Relaxed structures from a DFT study of interstitial F at the Σ5 (310)[001] symmetric tilt grain boundary in θ-CuAl2

They can include metastable forms and reference structures, such as a clean host or a free molecule. Learned potentials proposed many of the starting structures, and made any amorphous part.

A slab (112 Al, 56 Cu and 1 F atoms), relaxed in r2SCAN with the first 28 atoms held:
169
Lattice="9.5995 0 0 -2.3999 9.4891 0 0 0 38.23" pbc="T T F"
Cu -1.171 4.779 16.171
Cu 1.175 4.779 16.171
Cu 3.628 4.779 16.171
Cu 5.974 4.779 16.171
Al 2.402 2.585 16.505
Al 7.201 2.585 16.505
Al 0.002 8.845 16.641
Al 4.801 8.845 16.641
Al 0.002 6.408 18.136
Al 4.801 6.408 18.136
Cu 1.198 1.093 18.152
Cu 3.605 1.093 18.152
Cu 5.998 1.093 18.152
Cu 8.405 1.093 18.152
Al 0.002 3.423 18.158
Al 4.801 3.423 18.158
Al 2.402 5.254 18.166
Al 7.201 5.254 18.166
Al 2.402 8.339 18.163
Al 7.201 8.339 18.163
Al 0.002 8.835 19.67
Al 4.801 8.835 19.67
Al 2.402 2.576 19.808
Al 7.201 2.576 19.808
Cu -1.171 4.767 20.154
Cu 1.176 4.767 20.154
Cu 3.628 4.767 20.154
Cu 5.975 4.767 20.154
Al 2.408 0.141 6.516
Al 7.208 0.141 6.518
Al -0.002 6.917 6.589
Al 4.798 6.917 6.591
Cu -1.185 4.747 6.793
Cu 3.615 4.748 6.794
Cu 1.195 4.75 6.791
Cu 5.995 4.75 6.792
Al 2.409 8.763 7.138
Al 7.209 8.763 7.138
Al 0.006 2.616 7.183
Al 4.805 2.617 7.185
Al 2.404 3.214 8.349
Al 7.205 3.213 8.348
Al 2.407 6.342 8.289
Al 7.207 6.343 8.288
Cu 1.21 0.978 8.628
Cu 3.6 0.978 8.628
Cu 6.01 0.979 8.627
Cu 8.401 0.978 8.628
Al 0.01 5.064 9.023
Al 4.81 5.065 9.024
Al 0.007 8.247 8.975
Al 4.807 8.248 8.977
Al 0 2.603 10.167
Al 4.801 2.602 10.167
Al 2.407 8.93 10.276
Al 7.206 8.93 10.276
Cu -1.194 6.698 10.547
Cu 1.213 6.698 10.548
Cu 3.606 6.698 10.549
Cu 6.013 6.698 10.548
Al 7.209 4.45 10.758
Al 2.409 4.451 10.76
Al 2.404 1.224 10.881
Al 7.203 1.224 10.88
Al 0.004 5.126 12.142
Al 4.804 5.126 12.142
Al 0.006 8.323 12.116
Al 4.805 8.324 12.116
Cu 1.204 2.885 12.399
Cu 3.601 2.885 12.404
Cu 6.004 2.885 12.4
Cu 8.4 2.884 12.404
Al 0.002 0.636 12.69
Al 4.803 0.636 12.689
Al 2.409 6.974 12.779
Al 7.208 6.974 12.779
Al 2.398 4.539 13.942
Al 7.199 4.539 13.943
Al 2.401 1.349 14.063
Al 7.202 1.349 14.066
Cu -1.195 8.601 14.37
Cu 1.2 8.599 14.369
Cu 3.605 8.602 14.37
Cu 5.999 8.599 14.369
Al 0.002 6.338 14.539
Al 4.801 6.338 14.539
Al 0.002 3.155 14.627
Al 4.802 3.156 14.627
Al -0.002 0.769 15.907
Al 4.798 0.77 15.909
Al 2.401 6.984 15.892
Al 7.201 6.984 15.894
Al -0.001 0.75 20.405
Al 4.802 0.754 20.407
Al 2.4 6.973 20.434
Al 7.2 6.974 20.437
Al 0.004 3.139 21.678
Al 4.804 3.142 21.682
Al 0.001 6.325 21.785
Al 4.801 6.323 21.79
Cu -1.195 8.585 21.956
Cu 1.199 8.586 21.955
Cu 3.607 8.583 21.954
Cu 6.001 8.585 21.96
Al 2.404 1.332 22.242
Al 7.199 1.332 22.247
Al 2.4 4.536 22.382
Al 7.201 4.531 22.382
Al 0.005 0.622 23.633
Al 4.802 0.624 23.624
Al 2.407 6.958 23.558
Al 7.208 6.955 23.566
Cu 1.201 2.864 23.894
Cu 3.602 2.87 23.892
Cu 6.007 2.868 23.902
Cu 8.403 2.867 23.899
Al -0.001 5.115 24.176
Al 4.806 5.114 24.186
Al 0.007 8.295 24.218
Al 4.802 8.303 24.211
Al 2.41 1.224 25.423
Al 7.206 1.223 25.432
Al 2.407 4.436 25.519
Al 7.205 4.436 25.538
Cu -1.196 6.675 25.813
Cu 1.213 6.674 25.792
Cu 3.612 6.686 25.811
Cu 6.004 6.687 25.81
Al 2.411 8.917 26.047
Al 0.014 2.63 26.135
Al 4.799 2.625 26.123
Al 7.213 8.918 26.057
Al 0.011 5.049 27.368
Al 4.816 5.029 27.351
Al 0.02 8.218 27.441
Al 4.81 8.24 27.465
Cu 1.23 0.986 27.674
Cu 3.609 0.985 27.661
Cu 6.001 1.006 27.661
Cu 8.415 0.995 27.65
Al 2.417 3.241 27.92
Al 7.202 3.233 27.949
Al 2.394 6.376 28.029
Al 7.214 6.385 28.052
Al 0.012 2.531 29.237
Al 2.426 8.83 29.168
Al 7.22 8.844 29.186
Al 4.777 2.566 29.289
Cu 1.227 4.743 29.611
Cu 3.618 4.778 29.579
Cu 5.996 4.783 29.593
Cu -1.184 4.729 29.656
Al 7.221 0.616 29.815
Al 0.019 6.965 29.829
Al 2.453 0.681 29.908
Al 4.815 7.006 29.91
Al 7.082 3.099 31.028
Al 2.422 6.441 30.991
Al 7.209 6.451 31.003
Al 2.531 3.096 31.133
Cu -1.156 8.519 31.372
Cu 1.222 8.532 31.364
Cu 3.593 8.597 31.479
Cu 6.041 8.612 31.48
Al 0.201 1.218 31.616
Al 4.697 1.283 31.67
Al 0.039 3.863 31.706
F 3.647 2.568 32.522
Al 7.215 0.99 32.551

A slab (112 Al and 56 Cu atoms), relaxed in r2SCAN with the first 28 atoms held:
168
Lattice="9.5995 0 0 -2.3999 9.4891 0 0 0 38.23" pbc="T T F"
Cu -1.171 4.779 16.171
Cu 1.175 4.779 16.171
Cu 3.628 4.779 16.171
Cu 5.974 4.779 16.171
Al 2.402 2.585 16.505
Al 7.201 2.585 16.505
Al 0.002 8.845 16.641
Al 4.801 8.845 16.641
Al 0.002 6.408 18.136
Al 4.801 6.408 18.136
Cu 1.198 1.093 18.152
Cu 3.605 1.093 18.152
Cu 5.998 1.093 18.152
Cu 8.405 1.093 18.152
Al 0.002 3.423 18.158
Al 4.801 3.423 18.158
Al 2.402 5.254 18.166
Al 7.201 5.254 18.166
Al 2.402 8.339 18.163
Al 7.201 8.339 18.163
Al 0.002 8.835 19.67
Al 4.801 8.835 19.67
Al 2.402 2.576 19.808
Al 7.201 2.576 19.808
Cu -1.171 4.767 20.154
Cu 1.176 4.767 20.154
Cu 3.628 4.767 20.154
Cu 5.975 4.767 20.154
Al 2.406 0.144 6.516
Al 7.206 0.142 6.518
Al -0.006 6.918 6.589
Al 4.794 6.918 6.592
Cu -1.186 4.748 6.792
Cu 3.613 4.748 6.792
Cu 1.193 4.752 6.79
Cu 5.993 4.752 6.792
Al 2.407 8.764 7.139
Al 7.208 8.764 7.138
Al 0.006 2.617 7.183
Al 4.804 2.618 7.185
Al 2.403 3.215 8.348
Al 7.203 3.214 8.348
Al 2.405 6.343 8.288
Al 7.206 6.344 8.288
Cu 1.209 0.979 8.628
Cu 3.599 0.979 8.629
Cu 6.009 0.979 8.628
Cu 8.399 0.979 8.628
Al 0.009 5.065 9.023
Al 4.809 5.065 9.023
Al 0.006 8.248 8.976
Al 4.806 8.249 8.977
Al 0 2.603 10.167
Al 4.8 2.603 10.167
Al 2.406 8.931 10.276
Al 7.206 8.931 10.276
Cu -1.194 6.698 10.547
Cu 1.212 6.698 10.548
Cu 3.605 6.698 10.548
Cu 6.012 6.698 10.548
Al 2.408 4.451 10.759
Al 7.208 4.45 10.758
Al 2.403 1.224 10.881
Al 7.202 1.225 10.88
Al 0.004 5.127 12.142
Al 4.803 5.127 12.143
Al 0.005 8.323 12.116
Al 4.805 8.324 12.116
Cu 1.203 2.885 12.399
Cu 3.6 2.885 12.403
Cu 6.003 2.885 12.4
Cu 8.399 2.885 12.404
Al 0.002 0.637 12.69
Al 4.803 0.637 12.689
Al 2.409 6.974 12.779
Al 7.208 6.975 12.779
Al 2.398 4.539 13.942
Al 7.199 4.54 13.942
Al 2.401 1.35 14.063
Al 7.202 1.35 14.066
Cu -1.195 8.602 14.37
Cu 1.2 8.6 14.368
Cu 3.605 8.602 14.37
Cu 5.999 8.599 14.369
Al 0.002 6.339 14.539
Al 4.801 6.339 14.54
Al 0.001 3.156 14.627
Al 4.801 3.156 14.627
Al -0.002 0.77 15.908
Al 4.798 0.77 15.908
Al 2.401 6.984 15.892
Al 7.201 6.983 15.893
Al -0.002 0.75 20.405
Al 4.802 0.753 20.407
Al 2.399 6.973 20.434
Al 7.2 6.973 20.436
Al 0.003 3.138 21.677
Al 4.802 3.141 21.682
Al 0.001 6.326 21.784
Al 4.801 6.322 21.79
Cu -1.195 8.584 21.951
Cu 1.199 8.585 21.955
Cu 3.606 8.581 21.951
Cu 6 8.584 21.961
Al 2.405 1.331 22.242
Al 7.2 1.33 22.246
Al 2.4 4.535 22.383
Al 7.201 4.531 22.381
Al 0.007 0.622 23.627
Al 4.804 0.622 23.624
Al 2.405 6.959 23.559
Al 7.208 6.955 23.562
Cu 1.203 2.864 23.892
Cu 3.603 2.868 23.899
Cu 6.006 2.865 23.896
Cu 8.403 2.866 23.897
Al 0.003 5.116 24.174
Al 4.808 5.111 24.186
Al 0.005 8.296 24.216
Al 4.802 8.301 24.209
Al 2.407 1.221 25.424
Al 7.206 1.22 25.427
Al 2.406 4.435 25.524
Al 7.209 4.435 25.526
Cu -1.193 6.673 25.812
Cu 1.213 6.678 25.799
Cu 3.613 6.683 25.805
Cu 6.009 6.685 25.805
Al 2.413 8.916 26.047
Al 7.212 8.916 26.043
Al 0.012 2.621 26.129
Al 4.803 2.614 26.125
Al 4.827 5.031 27.335
Al 0.017 5.034 27.357
Al 0.017 8.218 27.448
Al 4.81 8.235 27.457
Cu 1.218 0.969 27.66
Cu 3.606 0.985 27.677
Cu 6.006 0.996 27.652
Cu 8.412 0.991 27.658
Al 2.421 3.222 27.927
Al 7.223 3.231 27.936
Al 2.4 6.385 28.028
Al 7.219 6.379 28.05
Al 2.41 8.839 29.184
Al 7.18 8.829 29.191
Al 0.038 2.509 29.254
Al 4.815 2.589 29.26
Cu -1.177 4.712 29.644
Cu 1.231 4.73 29.582
Cu 3.63 4.787 29.552
Cu 6.006 4.777 29.58
Al 7.19 0.642 29.83
Al -0.006 6.936 29.836
Al 2.392 0.599 29.895
Al 4.805 7.002 29.893
Al 2.415 6.402 30.99
Al 7.186 6.424 31.009
Al 2.573 3.079 31.054
Al 7.076 3.127 31.065
Cu -1.198 8.489 31.387
Cu 1.182 8.47 31.375
Cu 3.566 8.571 31.456
Cu 6.002 8.603 31.486
Al 0.173 1.199 31.647
Al 4.608 1.218 31.604
Al 0.081 3.854 31.694
Al 7.14 0.99 32.549
